DFT results

## a-InGaZnO4 (cooling rate 270 K/ps), Zn atom (bonded to 4 O; 3.88 Å from the defect) at an O vacancy holding one H (charge -1; as H on metal; the missing O was bonded to 1 In, 1 Ga and 1 Zn; nearest metals Zn at 1.6 Å, In at 2.0 Å, Ga at 2.5 Å, Zn at 3.1 Å and Zn at 3.5 Å)
r2SCAN results
remark: not checked against measurements; a learned potential made the glass; it may ionize in a larger cell; metals trap two of the electrons, and in HSE06 such forms are almost never as stable as charge +1; includes a lasting rearrangement of the glass; without the cell's charged background, about 0.2 eV higher per unit of positive charge; with the core hole its sign may differ
initial-state zinc 1s core-electron binding energy minus its mean value in the film without defects: 0.29 eV
ΔEB(Zn 1s, initial state) with respect to the same site in the defect-free cell: 0.04 eV

## amorphous Ga-Zn oxide (Ga:Zn = 1:2), Zn atom (bonded to 4 O; 3.00 Å from the defect) at an O vacancy holding one H (charge -1; as H on metal; the missing O was bonded to 2 Ga and 1 Zn; nearest metals Zn at 1.6 Å, Ga at 1.8 Å, Zn at 3.0 Å, Ga at 3.2 Å and Zn at 3.3 Å)
r2SCAN results
remark: not checked against measurements; a learned potential made the glass; metals trap two of the electrons, and in HSE06 such forms are almost never as stable as charge +1; without the cell's charged background, about 0.2 eV higher per unit of positive charge; with the core hole its sign may differ
initial-state zinc 1s core-electron binding energy minus its mean value in the film without defects: 0.14 eV
ΔEB(Zn 1s, initial state) with respect to the same site in the defect-free cell: 0.03 eV

## amorphous multicomponent oxide with In, Ga and Zn cations in a mole ratio of 1:3:6, Zn atom (bonded to 4 O; 3.89 Å from the defect) at interstitial H (charge +1; as a hydroxyl; nearest metals Ga at 2.4 Å, Zn at 2.6 Å, Zn at 2.7 Å, Zn at 2.8 Å and Ga at 3.2 Å)
r2SCAN results
remark: not checked against measurements; a learned potential made the glass; without the cell's charged background, about 0.2 eV higher per unit of positive charge; with the core hole its sign may differ
initial-state zinc 1s core-electron binding energy minus its mean value in the film without defects: 0.03 eV
ΔEB(Zn 1s, initial state) with respect to the same site in the defect-free cell: 0.10 eV

## amorphous Ga-Zn oxide (Ga:Zn = 1:5), Zn atom (bonded to 4 O; 3.75 Å from the defect) at an O vacancy holding one H (charge -1; as H on metal; the missing O was bonded to 4 Zn; nearest metals Zn at 1.4 Å, Zn at 1.6 Å, Zn at 1.8 Å, Zn at 2.2 Å and Zn at 3.6 Å)
r2SCAN results
remark: not checked against measurements; a learned potential made the glass; metals trap two of the electrons, and in HSE06 such forms are almost never as stable as charge +1; without the cell's charged background, about 0.2 eV higher per unit of positive charge; with the core hole its sign may differ
initial-state zinc 1s core-electron binding energy minus its mean value in the film without defects: 0.01 eV
ΔEB(Zn 1s, initial state) with respect to the same site in the defect-free cell: 0.06 eV

## amorphous In-Zn oxide (In:Zn = 1:3), Zn atom (bonded to 4 O; 3.97 Å from the defect) at interstitial H (charge +1; as a hydroxyl; nearest metals Zn at 2.2 Å, Zn at 2.3 Å, In at 2.7 Å, In at 2.8 Å and Zn at 2.9 Å)
r2SCAN results
remark: not checked against measurements; a learned potential made the glass; without the cell's charged background, about 0.2 eV higher per unit of positive charge; with the core hole its sign may differ
initial-state zinc 1s core-electron binding energy minus its mean value in the film without defects: 0.08 eV
ΔEB(Zn 1s, initial state) with respect to the same site in the defect-free cell: 0.12 eV

## amorphous multicomponent oxide with In, Ga and Zn cations in a mole ratio of 5:1:3, Zn atom (bonded to 4 O; 2.24 Å from the defect) at interstitial H (charge +1; as a hydroxyl; nearest metals Zn at 2.2 Å, Ga at 2.4 Å, In at 2.5 Å, In at 2.8 Å and In at 2.9 Å)
r2SCAN results
remark: not checked against measurements; a learned potential made the glass; without the cell's charged background, about 0.2 eV higher per unit of positive charge; with the core hole its sign may differ
initial-state zinc 1s core-electron binding energy minus its mean value in the film without defects: 0.23 eV
ΔEB(Zn 1s, initial state) with respect to the same site in the defect-free cell: 0.34 eV

## amorphous multicomponent oxide with In, Ga and Zn cations in a mole ratio of 1:1:4, Zn atom (bonded to 4 O; 3.65 Å from the defect) at interstitial H (charge -1; as H on metal; nearest metals In at 1.8 Å, In at 2.0 Å, Zn at 3.0 Å, Zn at 3.0 Å and Zn at 3.2 Å)
r2SCAN results
remark: not checked against measurements; a learned potential made the glass; usually not the lowest form at this charge; includes a lasting rearrangement of the glass; without the cell's charged background, about 0.2 eV higher per unit of positive charge; with the core hole its sign may differ
initial-state zinc 1s core-electron binding energy minus its mean value in the film without defects: 0.56 eV
ΔEB(Zn 1s, initial state) with respect to the same site in the defect-free cell: 0.01 eV

## amorphous multicomponent oxide with In, Ga and Zn cations in a mole ratio of 2:1:3, Zn atom (bonded to 4 O; 3.66 Å from the defect) at an O vacancy holding two H (charge +2; as one H on metal and a hydroxyl; the missing O was bonded to 1 In and 3 Zn; nearest metals Zn at 1.7 Å, Zn at 2.2 Å, Zn at 2.2 Å, In at 2.5 Å and Zn at 3.0 Å)
r2SCAN results
remark: not checked against measurements; a learned potential made the glass; without the cell's charged background, about 0.2 eV higher per unit of positive charge; with the core hole its sign may differ
initial-state zinc 1s core-electron binding energy minus its mean value in the film without defects: 0.63 eV
ΔEB(Zn 1s, initial state) with respect to the same site in the defect-free cell: -0.17 eV

## non-crystalline In-Zn oxide of metal composition In:Zn = 2:1, Zn atom (bonded to 5 O; to 4 O without the defect; 2.86 Å from the defect) at interstitial H (charge -1; as a hydroxyl; nearest metals Zn at 2.6 Å, In at 2.7 Å, In at 2.8 Å, Zn at 2.9 Å and In at 3.1 Å)
r2SCAN results
remark: not checked against measurements; a learned potential made the glass; it may ionize in a larger cell; metals trap two of the electrons, and in HSE06 such forms are almost never as stable as charge +1; without the cell's charged background, about 0.2 eV higher per unit of positive charge; with the core hole its sign may differ
initial-state zinc 1s core-electron binding energy minus its mean value in the film without defects: 0.06 eV
ΔEB(Zn 1s, initial state) with respect to the same site in the defect-free cell: -0.27 eV

## amorphous In-Ga-Zn oxide (In:Ga:Zn = 3:1:2), Zn atom (neighbours O at 1.92, 1.95, 1.96 and 2.00 Å; nearest metal Zn at 2.80 Å), defect-free, quenched sample 4
r2SCAN results
remark: not checked against measurements; a learned potential made the glass
initial-state zinc 1s core-electron binding energy minus its mean value in the film without defects: -0.07 eV

## amorphous multicomponent oxide with In, Ga and Zn cations in a mole ratio of 1:2:1, Zn atom (bonded to 4 O; 3.41 Å from the defect) at interstitial H (charge -1; as H on metal; nearest metals Zn at 1.5 Å, Ga at 2.1 Å, In at 3.3 Å, Zn at 3.4 Å and Ga at 3.5 Å)
r2SCAN results
remark: not checked against measurements; a learned potential made the glass; usually not the lowest form at this charge; includes a lasting rearrangement of the glass; without the cell's charged background, about 0.2 eV higher per unit of positive charge; with the core hole its sign may differ
initial-state zinc 1s core-electron binding energy minus its mean value in the film without defects: 0.36 eV
ΔEB(Zn 1s, initial state) with respect to the same site in the defect-free cell: 0.25 eV

## amorphous multicomponent oxide with In, Ga and Zn cations in a mole ratio of 1:1:2, Zn atom (bonded to 4 O; 3.93 Å from the defect) at an O vacancy (charge 0; the missing O was bonded to 2 In and 2 Zn; nearest metals Zn at 1.7 Å, In at 1.7 Å, In at 2.3 Å, Zn at 3.0 Å and Ga at 3.5 Å)
r2SCAN results
remark: not checked against measurements; a learned potential made the glass; the structure isn't a minimum in HSE06; with the core hole its sign may differ
initial-state zinc 1s core-electron binding energy minus its mean value in the film without defects: 0.28 eV
ΔEB(Zn 1s, initial state) with respect to the same site in the defect-free cell: -0.08 eV

## amorphous In-Ga-Zn oxide (In:Ga:Zn = 1:3:2), Zn atom (bonded to 4 O; 2.79 Å from the defect) at interstitial H (charge +1; as a hydroxyl; nearest metals Zn at 2.5 Å, In at 2.7 Å, Zn at 2.8 Å, Ga at 3.0 Å and Zn at 3.0 Å)
r2SCAN results
remark: not checked against measurements; a learned potential made the glass; without the cell's charged background, about 0.2 eV higher per unit of positive charge; with the core hole its sign may differ
initial-state zinc 1s core-electron binding energy minus its mean value in the film without defects: 0.28 eV
ΔEB(Zn 1s, initial state) with respect to the same site in the defect-free cell: 0.10 eV